Calculated properties

When a Si atom (bonded to 1 H at 1.49 Å and 3 Si at 2.34 to 2.37 Å; 0.7 Å into the Si from the interface) in a stack of nitrided SiO2 film on the Si(110) substrate is calculated with DFT-HSE06 (remark: one small model of the interface), the ground-state IAO charge of Si is 0.01 e.